DFT results

Within r2SCAN0, Sr16AuZr7O32 [No. 2] is found to have a calculated electronic band gap of 3.3 eV.
Within r2SCAN+rVV10, CaGaAlTe4 [No. 82] is found to have a volume per atom of 33 Å³ per atom.
thorium molybdate [No. 87] was studied in r²SCAN, where its crystallographic density D_x equals 4.51 g/cm³, its decomposition energy ΔE_d (compound minus competing phases) equals 8 meV atom⁻¹ and its cohesive energy (E_coh) equals 6.33 eV per atom. Experimentally, ThMo2O8 (β (orthorhombic, low-temperature), Pbca) has a density of 5.01 g/cm³.
Within r²SCAN, GdY2In3O9 [No. 185] is found to have a B_0 of 157 GPa.
Ni4(NO2)(NO3)7 [No. 1] was studied in r2SCAN+U+rVV10, where its volume per atom equals 10 Å³ per atom.
Within r²SCAN, a ScTiCo2Si2(001) slab [No. 11] (remark: on (001)) is found to have an activation barrier E_a for dissociative adsorption of N2(g) calculated with the r2SCAN functional of 0.00 eV.
ordered Hf1.5Ti0.5O3 [No. 35] was studied in r²SCAN, where its largest local moment equals 0.55 μB, its saturation magnetisation μ_0M_s equals 0.00 T, its spin polarization ratio at the Fermi energy (absolute value) equals 0.00 % and its ferromagnetic stabilization energy relative to the lowest competing magnetic order equals -30.8 meV per magnetic atom.
LiInSi2N4 [Pc] was studied in r²SCAN, where its B_0 equals 167 GPa.
A N_i center in Ti5Si4 [No. 92] was studied in r²SCAN, where its N binding energy (one added atom) equals 1.02 eV, its change in cell volume induced by one extra nitrogen atom equals 6.3 Å^3 and its change in total magnetic moment of the cell on adding one N atom equals 0.00 μB.
Within r²SCAN, a Sr4Zn3Si20(111) slab [No. 223] is found to have a γ_surf of 0.9 J/m2.
Within HSE, Sr16Ti15PoO48 [No. 2] is found to have a volume per atom of 12 Å³ per atom.
RbNi12Cu3Zn7Te2 [No. 123] was studied in r²SCAN, where its ΔH_f equals -0.2 eV per atom.
Within HSE, AgAu2Al3O6 [No. 12] is found to have a calculated electronic band gap of 1.9 eV.
Within r²SCAN, Zr36Ni11N12Po [No. 6] is found to have a volume per atom of 16 Å³ per atom.
Within GGA-PBEsol, an isolated Cu solute atom in zirconium(III) nitride [No. 194] is found to have an enthalpy of dissolution per Cu atom of 2.02 eV, an E_sol(Cu) at the solubility limit of 2.02 eV, a V(cell with one Cu solute) − V(pristine cell) of -1.9 Å^3 and an excess of the dissolution enthalpy at saturation over its element-referenced value of 0.00 eV.
YPdSb [Pnma] was studied in r2SCAN+rVV10, where its volume per atom equals 22 Å³ per atom.
Ge2As2S6ClF [No. 143] was studied in HSE06+D3, where its calculated electronic band gap equals 3.3 eV.
FeAs2O4 [P42/mbc] was studied in r2SCAN+U, where its crystallographic density D_x equals 4.38 g/cm³ and its decomposition energy ΔE_d (compound minus competing phases) equals 0 meV atom⁻¹.
Within r2SCAN+U, iron(III) oxyfluoride [No. 26] is found to have a total magnetic moment per atom of 0.0 μB/atom.
CuPt-type In0.5Ga0.5As was studied in HSE, where its calculated direct band gap equals 0.43 eV and its calculated band gap with SOC equals 0.31 eV. Experiment gives In0.5Ga0.5As (alloy) a band gap of 0.8 eV (polycrystal, 100 K, direct, n = 5e16 to 2.5e18 cm-3, photoconductivity). Experiment gives In0.5Ga0.5As (alloy, F-43m) a band gap of 0.81 eV.
Within r2SCAN+rVV10, Ca2La12PtTe13 [No. 148] is found to have a total magnetic moment per atom of 0.0 μB/atom.
Within HSE, Cs4CaI6 [No. 167] is found to have a calculated direct band gap of 4.90 eV.
2H-tungsten(IV) sulfide [No. 194] was studied in r²SCAN, where its crystallographic density D_x equals 7.19 g/cm³, its decomposition energy ΔE_d (compound minus competing phases) equals -907 meV atom⁻¹ and its cohesive energy (E_coh) equals 5.53 eV per atom. In experiments on it, the density is 7.5 g/cm³ (C7) and the cohesive energy is 5.78 eV per atom.
Within r²SCAN, Ni9Pt28 [R-3] is found to have a crystallographic density D_x of 18.72 g/cm³, a decomposition energy ΔE_d (compound minus competing phases) of 125 meV atom⁻¹, a cohesive energy (E_coh) of 5.41 eV per atom and a density of states at the Fermi level of 1.23 per eV per atom.